First-principles data

At the LAK on r2SCAN geometries level, an O atom (bonded to 2 Ga and 1 Zn; 3.50 Å from the defect) at an O vacancy holding one H (charge -1; as H on metal; the missing O was bonded to 1 In and 3 Zn; nearest metals Zn at 1.7 Å, Zn at 1.9 Å, Zn at 2.6 Å, In at 3.1 Å and Ga at 3.3 Å) in amorphous InGaZnO4 (remark: such values missed their lab check; a learned potential made the glass; metals trap two of the electrons, and in HSE06 such forms are almost never as stable as charge +1) shows a ¹⁷O QCC (C_Q) of 4.96 MHz.